compound  symmetry  case  method  result  measured
ScAlSiO5  P21/c  -  DFT-r2SCAN  density 2.94 g/cm³; energy above competing phases 38 meV/atom; cohesive energy 6.67 eV/atom  -
ZrSeS₂  P2₁/m, monoclinic  -  r2SCAN+rVV10  density 4.37 g/cm³; energy above competing phases 54 meV/atom; cohesive energy 5.04 eV/atom  -
Mn₃N  P6₃22, hexagonal  -  DFT-r2SCAN  density 6.29 g/cm³; energy above competing phases 45 meV/atom; cohesive energy 3.95 eV/atom; states at Fermi level 0.46 per eV per atom  -
ZnAl₃O₅  R3̄m, rhombohedral  -  DFT-r2SCAN  density 4.19 g/cm³; energy above competing phases 99 meV/atom; cohesive energy 5.80 eV/atom; states at Fermi level 0.05 per eV per atom  -
W₄Si₃  P4/nmm, tetragonal  -  DFT-r2SCAN  density 13.58 g/cm³; energy above competing phases 128 meV/atom; cohesive energy 6.63 eV/atom; states at Fermi level 0.25 per eV per atom  -
AgAu₅Se₃  P1̄, triclinic  -  r2SCAN+rVV10  density 11.46 g/cm³; energy above competing phases 74 meV/atom; cohesive energy 3.38 eV/atom; states at Fermi level 0.05 per eV per atom  -
HfF₄  I4/mmm, tetragonal  -  r2SCAN+rVV10  density 6.57 g/cm³; cohesive energy 6.02 eV/atom  HfF4 (C2/c): cohesive energy 5.97 eV per atom (heats of formation); HfF4 (monoclinic, C2/c): density 7.13 g/cm³
Mn₂TeSe  P6̄m2, hexagonal  -  DFT-r2SCAN  density 5.95 g/cm³; energy above competing phases 61 meV/atom; cohesive energy 3.53 eV/atom  -
MgAl2GeN4  Pmn21  -  DFT-r2SCAN  density 3.89 g/cm³; cohesive energy 5.17 eV/atom  -
BaO  P4̄b2, tetragonal  -  DFT-r2SCAN  density 4.53 g/cm³; cohesive energy 4.95 eV/atom  BaO (Fm-3m): cohesive energy 5.15 eV per atom (from formation heats); BaO (rock salt, Fm-3m): density 6.001 g/cm³ (296 K, X-ray density)
Y₂CoVN₄  P2₁/c, monoclinic  spin-unpolarized  DFT-r2SCAN  density 5.98 g/cm³; cohesive energy 5.80 eV/atom; states at Fermi level 0.507 per eV per atom  -
PtGa₂SiS₆  P1̄, triclinic  -  r2SCAN+rVV10  density 4.35 g/cm³; energy above competing phases 34 meV/atom; cohesive energy 4.25 eV/atom  -